Calculated properties

H_i in a-In-Mg-O (In:Mg = 5:1), site-averaged; r2SCAN meta-GGA (remark: a learned potential made the glass; not checked against measurements; in r2SCAN it would probably ionise first at some sites); lowest saddle-point energy relative to the initial site for one H hop between metals, q = -1 0.70 eV
Cl at an interstitial site in low-density amorphous InGaZnO₄, ρ = 5.24 g cm⁻³, site-averaged; DD-PBE0 (remark: a learned potential made the glass; not checked against measurements; a lower hop is often missed; one hop doesn't show how mobile it is); minimum Cl jump barrier, charge state -1 0.65 eV
interstitial O in amorphous In-Zn oxide (In:Zn = 1:2), mean over 3 sites with 2 In + 2 Zn around the defect's anion; HSE06 hybrid DFT (remark: a learned potential made the glass; not checked against measurements; it may sooner change its charge at some sites; a lower hop is often missed); lowest single-hop barrier (charge -2, the spare oxide ion moves on) 0.53 eV
an O vacancy in amorphous In-Ge oxide (In:Ge = 5:1), mean over 4 sites with 3 In around the O site; HSE06 hybrid DFT (remark: a learned potential made the glass; not checked against measurements); minimum single-hop barrier for vacancy migration, q = +2 0.70 eV
interstitial F in amorphous In-Ga-Zn-O with an In:Ga:Zn atomic ratio of 1:2:1, site-averaged; HSE06 hybrid DFT (remark: a learned potential made the glass; not checked against measurements; a lower hop is often missed; one hop doesn't show how mobile it is); minimum F jump barrier, charge state -1 0.93 eV
interstitial F in amorphous In-Ga-Zn-O with an In:Ga:Zn atomic ratio of 2:1:2, site-averaged; HISS (remark: a learned potential made the glass; not checked against measurements; a lower hop is often missed; one hop doesn't show how mobile it is); minimum F jump barrier, charge state -1 0.79 eV